formula; space group; functional; a-axis lattice constant [Å]; lattice parameter c [Å]
LaYRu₂Si₂; #99; r2SCAN meta-GGA; 4.230; 6.859